Calculated properties

r2SCAN gives Sc4SbTe2Se in P2/m a reflectance (450 nm) of 30 %, a reflectance (550 nm) of 30 %, a reflectance (633 nm) of 31 % and a reflectance (650 nm) of 31 %. r2SCAN gives Mg4Pd2Ga5 in P2/m a formation energy of -0.34 eV per atom.